Computed values

a-HfO2-coated a-In3GaZn2O8, O atom (bonded to 1 Zn at 2.03 Å and 3 In at 2.06 to 2.25 Å; 4.9 Å into the amorphous In3GaZn2O8 from the interface) in a stack; PBEsol ΔSCF on HSE06 geometries (remark: atoms' shifts narrowly missed their lab check; one small model of the interface); O 1s CLS vs. mean BE inside a-In3GaZn2O8: 0.22 eV; O 1s binding-energy shift in the initial-state approximation, referenced to the mean line inside the amorphous In3GaZn2O8 layer: 0.43 eV; electronic relaxation contribution to the O 1s BE shift from the average over interior oxygen atoms of the amorphous In3GaZn2O8: -0.21 eV
fluorine-passivated wurtzite ZnO(10-10) with 11.9 fluorine atoms per nm², ligand transfer F* + HCl → Cl* + HF, which hands Cl to a top Zn atom (originally bonded to 4 F and 1 O), 1.34 nm² slab cell; r2SCAN+rVV10 (remark: not checked against measurements; the surface is metastable, as it has a lower form); adsorption energy before reaction (negative if bound): -0.43 eV; net reaction energy including product desorption, relative to the separated reactants: -0.54 eV; reaction energy before product desorption, relative to the separated reactants: -0.59 eV
conversion of surface-bound cyclo[C(O)CH2CH2CHCHCH2CH2CH] to cyclo[C(O)CH2CHCHCHCH2CH2CH] by O adatoms, with OH* as co-product, on Cu(111); harmonic transition-state theory on r2SCAN+rVV10//rev-vdW-DF2 (remark: the same calculation in rev-vdW-DF2 missed its lab check on barriers); log10 of the forward rate constant in s⁻¹ at 200 °C, per site at unit coverages: 8.3; log10 of the forward rate constant in s⁻¹ at 300 °C, per site at unit coverages: 9.0; log10 of the forward rate constant in s⁻¹ at 400 °C, per site at unit coverages: 9.5; common logarithm of the rate constant of the back reaction in s⁻¹ per site, at 300 °C and unit coverages: 4.9
gas-phase reaction SiMe(NMe2)3 → Si(NMe2)3 + Me; a collision-limit estimate on CCSD(T)//PBE0-D3(BJ) (remark: not checked against measurements); upper bound on log10(k∞/s⁻¹) at 200 °C: -23.2; upper bound on log10(k∞/s⁻¹) at 300 °C: -15.8; upper bound on log10(k∞/s⁻¹) at 400 °C: -10.6
amorphous indium gallium zinc oxide with an atomic ratio of In:Ga:Zn = 1:1:4, In atom (neighbours O at 2.07, 2.08, 2.18, 2.19 and 2.23 Å; nearest metal Zn at 2.98 Å; 4.87 Å from the defect) at an O vacancy (charge +1; the missing O was bonded to 4 Zn; nearest metals Zn at 2.0 Å, Zn at 2.1 Å, Zn at 2.2 Å, Zn at 3.2 Å and Zn at 3.3 Å); r2SCAN (remark: not checked against measurements; a learned potential made the glass; this method's Ga and In couplings were 30 to 70% too small in two measured radicals; the isotropic part lacks core polarization; this form is never the stable one in HSE06); Fermi contact term for ¹¹⁵In: 71.3 MHz; smallest-magnitude principal value of the ¹¹⁵In hyperfine tensor: 69.6 MHz; ¹¹⁵In HFCC (intermediate-magnitude principal component): 69.9 MHz; ¹¹⁵In hyperfine interaction along the principal axis of strongest coupling: 74.4 MHz
Ti(CH3)Cl3(ads) → TiCl3(ads) + CH3(ads) on mixed-terminated (N/Ti) TiN(100); rev-vdW-DF2 (remark: this method puts whole depositions too far uphill); energy change of the surface reaction, each species adsorbed on its own: 1.02 eV
BaPtIn2 (Cmcm), at the r2SCAN equilibrium geometry, lattice constants ordered a < c < b; PBEsol; ρ₀λ product along a (constant mean free path approximation): 22.0 ×10⁻¹⁶ Ω m²; resistivity–mean free path product for transport along b, constant-λ approximation: 22.2 ×10⁻¹⁶ Ω m²; product of bulk resistivity and electron mean free path for current along c, with constant mean free path: 19.1 ×10⁻¹⁶ Ω m²; resistivity-mean free path product ρλ in the constant-λ approximation (from the orientationally averaged conductivity): 21.0 ×10⁻¹⁶ Ω m²
zinc blende InP (F-43m), La substitutional on In (La_In), uncharged; r2SCAN + T-matrix and Boltzmann transport (remark: this method missed its lab check); defect concentration nd that lowers κL by 10% at 300 K: 6.7e+17 cm⁻³; defect concentration nd that lowers κL by 50% at 300 K: 2.2e+19 cm⁻³